Computed values

Na<sub>2</sub>Cd<sub>2</sub>O<sub>3</sub> in F-43m, no. 216 / r2SCAN+U / formation energy: -1.3 eV/atom
Sr<sub>2</sub>MgSb<sub>2</sub> in Cmc2<sub>1</sub>, no. 36, non-spin-polarized / PBE / formation energy: -0.9 eV/atom
ScCrO<sub>3</sub> in R3c, no. 161 / r2SCAN+rVV10 / formation energy: -3.2 eV/atom
Cs<sub>6</sub>HgBiF<sub>2</sub> in Fm-3m, no. 225 / PBEsol / formation energy: -1.2 eV/atom
Li2CrO4 in Fd-3m / r2SCAN / formation energy: -2.1 eV/atom [measured: Li2CrO4 (R-3): formation enthalpy = -331.9 kcal/mol (298 K)]
C6P2O5 in C2 / r2SCAN / formation energy: -1.1 eV/atom
Ni<sub>2</sub>FeTaO<sub>6</sub> in R3, no. 146 / r2SCAN+U / formation energy: -2.0 eV/atom
Ba<sub>2</sub>Mg<sub>3</sub>Si<sub>2</sub>N<sub>6</sub> in C2/m, no. 12, non-spin-polarized / r2SCAN / formation energy: -1.1 eV/atom